Mo3 S5 Se1, 2D sheet | PET-MAD-S 1.6 (machine-learned potential) (remark: doubtful: the cell and its end members may not have kept one structure) | E_mix (reference: MoSe2 and MoS2 sheets of the same type): -0.340 meV per atom
Mo3 S4 Se2, 2D sheet | AM05 (remark: doubtful: it includes the strain energy of another functional's geometry) | E_mix (reference: MoSe2 and MoS2 sheets of the same type): -2.570 meV per atom